{"formula": "reaction CF₃C(O)₂CHC(CF₃)O* + O* → CF₃C(O)₂CC(CF₃)O* + OH* on the Ir(100) surface", "xc": "RPBE//rev-vdW-DF2", "activation energy relative to the separately adsorbed reactants [eV]": 0.85}